{"formula": "SiCl3OC(CH3)(CHC(CH3)(O))* → acac* + SiCl3* on the Si-terminated NiSi2(111) surface", "case": "acac: acetylacetonate", "xc": "r2SCAN+rVV10//rev-vdW-DF2", "remark": "the same calculation in rev-vdW-DF2 missed its lab check; a lower, chelated state may have been missed; only an estimate, as no saddle converged", "activation barrier from the adsorbed reactant [eV]": 1.39}
{"formula": "dissociation of adsorbed NH3 into adsorbed NH2 and H on NH-precovered Mo(110) (7.1 NH per nm²)", "case": "surface cell area 1.12 nm²", "xc": "RPBE//rev-vdW-DF2", "remark": "the layer rearranges into a lower form than its reference; the layer has a lower arrangement that the search missed; counts from the reactant's rearranged layer; the search may have missed a lower arrangement of the layer", "activation barrier from the adsorbed reactant [eV]": 0.76}
{"formula": "Mo(OH)Cl4* → MoCl4* + OH* on the Mo/N-terminated β-Mo2N(001) surface", "xc": "r2SCAN+rVV10//rev-vdW-DF2", "remark": "the same calculation in rev-vdW-DF2 missed its lab check; may include the slab's own magnetism", "activation barrier from the adsorbed reactant [eV]": 0.97}
{"formula": "dissociation of adsorbed SiClF3 into SiF3* and Cl* on Si-terminated CoSi2(111)", "xc": "RPBE//rev-vdW-DF2", "remark": "the reactant is unbound in this method, so this means little", "activation barrier from the adsorbed reactant [eV]": 1.29}
{"formula": "reaction Al(CH3CH(CH2)CH3)2(CH3)* → Al(CH3CH(CH2)CH3)(CH3)* + CH3CH(CH2)CH3* on Al-terminated Al3Ti(110)", "xc": "rev-vdW-DF2", "remark": "this method missed its lab check", "activation barrier from the adsorbed reactant [eV]": 0.28, "energy of the transition state relative to the gas-phase reactant [eV]": -0.77}
{"formula": "RuO(OH)* → RuO2* + H* on Ru(10-15)", "xc": "optB88-vdW//rev-vdW-DF2", "remark": "the same calculation in rev-vdW-DF2 missed its lab check", "activation barrier from the adsorbed reactant [eV]": 0.83}
{"formula": "the reaction CH2CO* → CH2* + CO* on Rh(111)", "xc": "RPBE//rev-vdW-DF2", "activation barrier from the adsorbed reactant [eV]": 0.39, "energy of the transition state relative to the gas-phase reactant [eV]": -0.42}
{"formula": "the reaction C2H2* → CHC* + H* on Ni(111)", "xc": "rev-vdW-DF2", "remark": "this method missed its lab check", "activation barrier from the adsorbed reactant [eV]": 1.13, "energy of the transition state relative to the gas-phase reactant [eV]": -1.70}
{"formula": "reaction Al(EtCp)Cl* → Al(EtCp)* + Cl* on Al-terminated RuAl(100)", "xc": "r2SCAN+rVV10//rev-vdW-DF2", "remark": "the same calculation in rev-vdW-DF2 missed its lab check; the top lies below the separated reactants or products", "activation barrier from the adsorbed reactant [eV]": 0.35}
{"formula": "scission of TiF2* into TiF* and F* on γ-TiAl(110) terminated by Al", "xc": "r2SCAN+rVV10//rev-vdW-DF2", "remark": "the same calculation in rev-vdW-DF2 missed its lab check; the energy of spin polarization is rev-vdW-DF2's; the slab's lower magnetic state isn't used", "activation barrier from the adsorbed reactant [eV]": 1.35}
{"formula": "decomposition of surface-bound Al(C2H5)3Cl to surface-bound Al(C2H5)2Cl and C2H5 on aluminum-terminated Al3Ta(110)", "xc": "optB88-vdW//rev-vdW-DF2", "remark": "the same calculation in rev-vdW-DF2 missed its lab check; only an estimate, as no saddle converged", "activation barrier from the adsorbed reactant [eV]": 0.41}
{"formula": "reaction Pt(acac)* → Pt* + acac* on Pt(111)", "case": "acac: acetylacetonate", "xc": "RPBE//rev-vdW-DF2", "activation barrier from the adsorbed reactant [eV]": 1.49}
{"formula": "Sc(CH3)I2* fragmentation step giving ScI2* + CH3* on an Al3Sc(111) slab with an Al/Sc mixed termination", "xc": "RPBE//rev-vdW-DF2", "activation barrier from the adsorbed reactant [eV]": 0.62}
{"formula": "CH3CH* fragmentation step giving CH3* + CH* on a CoSi(100) slab with an Co/Si mixed termination", "xc": "rev-vdW-DF2", "remark": "this method missed its lab check", "activation barrier from the adsorbed reactant [eV]": 1.16}
{"formula": "reaction cyclo[CCCHCHCH]* → CCHCHCHC* on Mo/Si-terminated tetragonal MoSi2(110)", "xc": "optB88-vdW//rev-vdW-DF2", "remark": "the same calculation in rev-vdW-DF2 missed its lab check; a much lower path may exist", "activation barrier from the adsorbed reactant [eV]": 1.86}
{"formula": "dissociation of adsorbed SiH2Br into SiH2* and Br* on Si-terminated TaSi2(10-12)", "xc": "optB88-vdW//rev-vdW-DF2", "remark": "the same calculation in rev-vdW-DF2 missed its lab check", "activation barrier from the adsorbed reactant [eV]": 0.10}
{"formula": "Al–Cp bond cleavage in CpAl(N(CH3)2)2* yielding Al(N(CH3)2)2* and surface-bound Cp on the Al/Rh termination of RhAl(110)", "xc": "r2SCAN+rVV10//rev-vdW-DF2", "remark": "the same calculation in rev-vdW-DF2 missed its lab check; an earlier saddle may be higher", "activation barrier from the adsorbed reactant [eV]": 0.26, "energy of the transition state relative to the gas-phase reactant [eV]": -3.10}
{"formula": "decomposition of surface-bound CH2CH to surface-bound CH2 and CH on silicon-terminated Mo5Si3(110)", "xc": "optB88-vdW//rev-vdW-DF2", "remark": "the same calculation in rev-vdW-DF2 missed its lab check", "activation barrier from the adsorbed reactant [eV]": 1.02}
{"formula": "*Ir(CH2CHCH) → *Ir + *CH2CHCH on Ir(111)", "xc": "rev-vdW-DF2", "remark": "this method missed its lab check; the saddle has no imaginary mode on a rigid slab", "activation barrier from the adsorbed reactant [eV]": 0.84}
{"formula": "AlHI(a) → AlH(a) + I(a) on the Al-terminated (001) face of θ-CuAl2", "xc": "optB88-vdW//rev-vdW-DF2", "remark": "the same calculation in rev-vdW-DF2 missed its lab check", "activation barrier from the adsorbed reactant [eV]": 0.15}
{"formula": "TiCl2* dissociation into TiCl* and Cl* on the Si-terminated C49-TiSi2(021) surface (a < c < b)", "xc": "rev-vdW-DF2", "remark": "this method missed its lab check", "activation barrier from the adsorbed reactant [eV]": 0.29}
{"formula": "*CHNH2 → *CNH2 + *H on the Al/Co-terminated CoAl(110) facet", "xc": "r2SCAN+rVV10//rev-vdW-DF2", "remark": "the same calculation in rev-vdW-DF2 missed its lab check; the saddle is mainly another motion than the bond's breaking; the slab's lower magnetic state isn't used", "activation barrier from the adsorbed reactant [eV]": 0.26}
{"formula": "reaction Ti(NH2)(Cp)* → Ti(NH2)* + (Cp)* on N/Ti-terminated TiN(100)", "xc": "r2SCAN+rVV10//rev-vdW-DF2", "remark": "the same calculation in rev-vdW-DF2 missed its lab check", "activation barrier from the adsorbed reactant [eV]": 2.12}
{"formula": "the reaction WOCl* → WCl* + O* on Si-terminated tetragonal WSi2(112)", "xc": "RPBE//rev-vdW-DF2", "remark": "a much lower path may exist", "activation barrier from the adsorbed reactant [eV]": 1.40}